First-principles data

rev-vdW-DF2 predicts that Hf(HF)NF3 adsorbed on Hf/N-terminated HfN(100) has a net Bader charge of the adsorbate of -1.46 e, an adsorbate-induced work function change, one adsorbate per 1.03 nm² of 0.75 eV and a highest harmonic vibrational frequency of the adsorbate of 2589 cm^-1. DFT-HSE06 predicts that an O atom (bonded to 2 Al at 1.77 to 1.78 Å and 1 Hf at 2.04 Å; 3.7 Å from the defect's centre; 1.0 Å into the amorphous Al2O3 from the interface) at interstitial H (charge +1; 0.7 Å into the amorphous HfO2 from the interface) in a stack of amorphous Al2O3 capped with amorphous HfO2 (remark: one small model of the interface; includes a wider rearrangement of the stack) has an IAO partial charge on O in the ground state of -0.83 e. RPBE on rescaled r2SCAN geometries predicts that a free-standing 1.25 nm thick (0001) film of Pd2Si (P-62m) (7 atomic layers, both faces Pd/Si-terminated and cut 1.75 Å above the next Pd/Si layer, 300 K, current along [11-20]) (remark: not checked against measurements) has a ballistic conductance per unit width of 4.06 G₀/nm, a ballistic conductance per unit area of 0.249 ×10¹⁵ S/m², a ballistic conductance per unit area relative to bulk of 0.694 and a fraction of bulk conductivity at the same constant scattering time of 0.804. r2SCAN+rVV10 on rev-vdW-DF2 geometries gives an ordered monolayer of the alcohol C10H5F17O (R-OH → RO* + H*, R = 1H,1H,2H,2H-perfluorodecyl, H* on a surface anion) on bare GeO2(110) in the rutile structure (2.24 molecules per nm², 2 per cell) (remark: not checked against measurements; sensitive to the slab's thickness) a SAM formation energy per molecule vs the unfunctionalized surface and gas-phase precursor (negative if exothermic) of -2.45 eV. r2SCAN with semicore states predicts that a Zn atom (bonded to 4 O at 1.92 to 1.98 Å) (the lower in coupling of 2 such) in Ga-Zn-O in the amorphous phase (Ga:Zn at. ratio 1:2) (defect-free, quenched sample 6) (remark: such values missed their lab check; a learned potential made the glass) has a zinc-67 quadrupolar coupling C_Q of 7.7 MHz. DFT-r2SCAN gives an As dangling bond with one As, one Ga and one In back-bond near the Al2O3/As-terminated In0.5Ga0.5As(001) interface (1.3 Å into the In0.5Ga0.5As from interface 1, the upper As-terminated (001) face of In0.5Ga0.5As against Al2O3, total charge 0, reaction: As• + NH3 → As-NH2 + H) (remark: one path at one site in one model; the released atom ends up bonded, not free; an end point may not be fully relaxed; may include a change elsewhere in the stack; more than one step, with one saddle converged; the path dips below its end; only H's modes are counted; not checked against measurements) a ΔE_ZPE‡ (forward, H) of -0.189 eV, a ΔE_ZPE‡ (forward, D) of -0.134 eV, a ΔZPE of the reverse barrier with hydrogen of -0.047 eV, a ZPE correction to the reverse activation energy (D) of -0.033 eV, a zero-point energy contribution to ΔE of reaction, with hydrogen of -0.143 eV and a ZPE correction to ΔE_rxn with D in place of H of -0.101 eV. DFT-r2SCAN predicts that an In atom (neighbours O at 2.14, 2.15, 2.18, 2.23, 2.23 and 2.37 Å; nearest metal Zn at 3.02 Å; 4.8 Å from the defect) at an O vacancy with one H 2.8 Å away (charge 0; as H on metal; the missing O was bonded to 2 In and 1 Ga; the metals nearest to the vacant site are Ga at 1.8 Å, Ga at 2.3 Å, In at 2.4 Å, Zn at 2.5 Å and In at 2.9 Å) in amorphous In-Ga-Zn oxide (In:Ga:Zn = 4:2:3) (remark: a learned potential made the glass; it may ionize in a larger cell; this form is never the stable one in HSE06) has a s-like net spin within the atom's PAW radius of 0.004 electrons, a p contribution to the atom's net spin in its projector augmented-wave (PAW) sphere of 0.002 electrons and a d spin density integrated over the atom's PAW sphere of 0.001 electrons. DFT-PBEsol predicts that the point defect Ba_In in GaInZnO4 (#160) (ordered model, charge -1) (remark: its small supercell probably lowers the symmetry) has a Ba–O distance to the 3 nearest O neighbors of 2.47 Å, a Ba–O stretching force constant for the 3 nearest O neighbors of 4.7 eV/Å², a separation between barium and its 4th closest neighboring oxygen atom of 2.58 Å, a Ba–O stretching force constant for the 4th nearest O atom of 2.7 eV/Å², a distance from Ba to each of its 5th through 6th closest O neighbors of 2.59 Å and a radial spring constant between barium and the 5th to 6th closest oxygen atoms of 2.5 eV/Å². PBEsol ΔSCF on HSE06 geometries gives an N atom (bonded to 1 H at 1.01 Å and 2 Si at 1.67 to 1.72 Å; 5.7 Å from the defect's centre; 1.5 Å into the amorphous Si3N4 from the interface) at an N vacancy (charge 0; spin moment 1 μB; 1.2 Å into the amorphous Si3N4 from the interface) in a stack of Si3N4 on (111)-oriented Si (remark: atoms' shifts narrowly missed their lab check; one small model of the interface) an initial-state component of the N 1s CLS vs. the same atom in the defect-free cell of -0.04 eV and a ΔE_B^final(N 1s), screening term only, vs. the same atom without the defect of -0.02 eV. r2SCAN on r2SCAN+rVV10 geometries predicts that γ-InSe:Ge (R3m) with 3.12% of In replaced by Ge (5.3 × 10^20 cm^-3) (bulk layered crystal, periodic array of neutral dopants, site beside 3 Se and 1 In (in its layer's upper half, along z), at the undoped r2SCAN+rVV10 lattice, site symmetry 3m, no spin-orbit coupling) (remark: not checked against measurements; another form is close in energy, and other methods may prefer it; its carriers are neither clearly free nor bound) has a ΔE_V on doping (host-core aligned) of -0.017 eV, a spectral weight retained by the valence band edge of 99 %, a VBM weight on Ge of 0.5 % and a minority-minus-majority spin splitting of the valence band maximum (VBM) of 0.011 eV. r2SCAN-D4/SMD//B3LYP-D4 predicts that the reaction of water with Si(SiH3)3-Cl (a cluster model for silicon previously etched with a halogen) that breaks the Si-Cl bond in aqueous solution (1 further explicit water, in pure water, direct path with no adduct) (remark: this method missed its lab check; no saddle was found, so a constrained structure stands in for it) has a free-energy barrier from the separated reactants for Si–O bond formation and Si–Cl bond cleavage with hydrogen transfer at 25 °C of 82.5 kJ mol⁻¹. DFT-r2SCAN gives a vacancy of Zn in zinc-blende ZnSe (F-43m) (net spin 0 μB at charge 0 and 1 μB at charge -1, in a metastable form at charge -1) (remark: the spin is unsure; one vibration describes it poorly; one charge would lose its carrier to a band; from an extrapolated curve; such values missed their lab check) a Huang–Rhys factor for lattice relaxation after the charge-state change -1 → 0, evaluated in charge state 0 of 58.